Calculated properties

[PBEsol+D3(BJ)-ATM] Al2 As3 In2 Sb1 (P-4m2): bulk modulus K = 64 GPa
[BEEF-vdW] Au4 Br1 Cl1 K6 (I4/mmm): bulk modulus K = 15 GPa
[DFT (LDA)] ordered Ba0.25Sr0.75S (P4/mmm): bulk modulus K = 56 GPa
[DFT-PBEsol] B1 Br1 O3 Pb2 (P321): bulk modulus K = 33 GPa
[DFT-PBEsol] Cd7 S4 Se3 (R3m): bulk modulus K = 57 GPa
[SevenNet-0 (machine-learned potential)] RbHgGaF6 (P312): bulk modulus K = 25 GPa
[PET-OMAD-S (machine-learned potential)] Ge1 Si1 Ti1 W1 (Pmm2): bulk modulus K = 171 GPa
[MACE-MPA-0 (machine-learned potential)] Mg1 S2 Te2 Zn3 (C2): bulk modulus K = 49 GPa
[PET-OMat-S+D3(BJ) (machine-learned potential)] Ag2 Ge1 S3 Se1 Sr1 (P1): bulk modulus K = 48 GPa
[AM05] Cs1 Na2 Sb1 (Fm-3m): bulk modulus K = 18 GPa
[DFT-PBEsol] Be1 Mg1 S4 Zn2 (R3m): bulk modulus K = 75 GPa
[MACE-MPA-0 (machine-learned potential)] Ag5 Al4 In2 Li1 Se12 (I-4): bulk modulus K = 44 GPa
[MACE-MPA-0 (machine-learned potential)] C1 Ca1 Cu1 N1 (P4/nmm): bulk modulus K = 116 GPa
[DFT-PBEsol] Be1 S3 Te1 Zn3 (P3m1): bulk modulus K = 70 GPa
[DFT-PBEsol] Ca1 Mo1 N2 (P63/mmc): bulk modulus K = 237 GPa
[PET-MAD-S 1.6 (machine-learned potential)] GaAlBiSb (Cc): bulk modulus K = 47 GPa